Computed values

r2SCAN gives P substituting for B at the B core of a 90° Shockley partial in boron arsenide (F-43m) (Burgers vector 1/6⟨112⟩, line along ⟨110⟩, glide plane (111), core structure: glide set, with the double-period reconstruction, one defect per 13.5 Å of line) a distance from P to its nearest atom (in the bulk, charge +2) of 2.29 Å and a Löwdin charge of P (in the bulk, charge +2) of 0.20 e.